Calculations on gaseous FeTi2(OiPr)9Cl (from the crystal structure (P-1, Z = 2, primitive cell), disordered in reality, modelled as ordered) with r²SCAN on an unrelaxed geometry taken from a crystal yield an energy of the S = 1 state relative to the S = 2 state of 111 kJ/mol, an energy of the S = 0 state relative to the S = 2 state of 212 kJ/mol, an energy of the S = 3 state relative to the S = 2 state of 244 kJ/mol, an energy of the S = 4 state relative to the S = 2 state of 677 kJ/mol and an energy of the S = 5 state relative to the S = 2 state of 1169 kJ/mol.